Calculated properties

Compound & Space group & Functional & Remark & Energy of mixing from YNi4B and YCo4B in the P6/mmm structure [meV/atom] \\
\hline
hexagonal YCo3NiB & P6/mmm, hexagonal & TPSS & doubtful: it includes the strain energy of another functional's geometry & 18.68 \\